We ran RPBE on rescaled r²SCAN geometries on an unsupported 0.69-nm-thick nanosheet with (100) faces, made of niobium arsenide (I4_1md, #109) (slab of 4 atomic layers, ordered H adlayer (2.4 atoms/nm²) on the top surface) (remark: this method missed its lab check on elements' work functions) and found that its work function (mean of the top and bottom faces) is 4.34 eV.
We ran transition-state theory on ωB97M-V//r²SCAN+rVV10 on the reaction O-H* + HfCp2Me2 → O-Hf(C5H5)2Me* + CH4 (HfCp2Me2 = bis(cyclopentadienyl)dimethylhafnium) on amorphous Ta2O5 surface bearing 4.7 OH groups per nm² (1.27 nm² supercell, gas pressure 10 Pa) (remark: r2SCAN+rVV10 missed its lab check on sticking probabilities; one patch of a glass that a learned potential made; the saddle covers only part of the step; the slab has a lower form) and found that its log10 of the net rate per site in s⁻¹, ignoring competing reactions (150 °C) is 4.1, its log10 of the net rate per site in s⁻¹, ignoring competing reactions (250 °C) is 4.1, its log10 of the net rate per site in s⁻¹, ignoring competing reactions (350 °C) is 4.0 and its log10 of the net rate per site in s⁻¹, ignoring competing reactions (450 °C) is 3.7.
We ran PBEsol ΔSCF on HSE06 geometries on a Si atom (bonded to 3 O at 1.60 to 1.63 Å and 1 S at 2.10 Å; bonded to the added S; 2.2 Å into the amorphous SiO2 from the interface) at an N dangling bond (backed by two Si) with S in place of the N (charge 0; 2.1 Å into the amorphous SiO2 from the interface) in a stack of SiO2/Si(001) system with nitrogen incorporation (remark: atoms' shifts narrowly missed their lab check; one small model of the interface; the frozen core made Si's shifts 12% too large in test molecules) and found that its core-level Si 2p binding-energy shift (relative to the same atom without the defect) is 0.05 eV, its initial-state part of the Si 2p shift (relative to the same atom without the defect) is 0.30 eV and its final-state (screening) part of the Si 2p shift (relative to the same atom without the defect) is -0.25 eV.
When an O atom (in CH2O2; bonded to C, and to Si of the surface) of reacted HCOOH (inserted into a surface Si-Si bond) on Si(100)-(2×1), with one OH and one H on each dimer, and every OH on the same side of the row (coverage 0.85 per nm²) is calculated with HSE06 ΔSCF on r²SCAN+rVV10 geometries (remark: not checked against measurements; other products may be lower), the core-level O 1s binding-energy shift (relative to O bonded to C in gaseous HCOOH) is -2.65 eV.
We ran ωB97M(2)//PBE0-D3(BJ) on the gas-phase reaction PH2(NCO) → PH + HNCO (remark: not checked against measurements) and found that its reaction enthalpy at 298 K is 210.5 kJ/mol.
We ran r²SCAN+rVV10 on the reaction Si-OH + NH3 → Si-NH2 + H2O of one molecule with one Si-OH bond in a-SiO2 with OH:Si = 1:6 (Si36O75H6 cell) (at one 1.61 Å bond picked as typical, with the attacked Si bonded to 4 O, and the leaving O to 1 H and 1 Si at an angle of 125° to the bond, in the product) (remark: the glass is a bond-switching model) and found that its distance from the attacked Si to the molecule's N is 1.69 Å.
When atomic O adsorbed on hydroxylated β-Ga2O3(010), with 5.8 terminal OH and 5.8 bridging OH per nm² (coverage 0.73 per nm², reacted: O2H (with OH from the surface, on Ga)) is calculated with rev-vdW-DF2//r²SCAN+rVV10 (remark: not checked against measurements; other products may be lower), the reactive adsorption energy from the gas (negative if exothermic) is -2.24 eV.
When Zr-site B in monoclinic zirconium dioxide (P2_1/c, #14) (1E20 defects/cm3 of charge -1, B shifted off its lattice site (interstitial-like, adjacent vacancy), phonon scattering by carriers not included) is calculated with PBEsol (partly with r²SCAN force constants) + T-matrix and Boltzmann transport (remark: the same calculation in r2SCAN missed its lab check on dopants that give free carriers; the host's anharmonic force constants fit less well than usual), the mean phonon-defect scattering rate from the mass change alone (1.5 THz) is 0.36 ns⁻¹, the mean phonon-defect scattering rate from the mass change alone (2 THz) is 1.1 ns⁻¹, the mean phonon-defect scattering rate from the mass change alone (3 THz) is 5.7 ns⁻¹, the mean phonon-defect scattering rate from the mass change alone (4 THz) is 15 ns⁻¹, the mean phonon-defect scattering rate from the mass change alone (6 THz) is 63 ns⁻¹ and the mean phonon-defect scattering rate from the mass change alone (8 THz) is 62 ns⁻¹.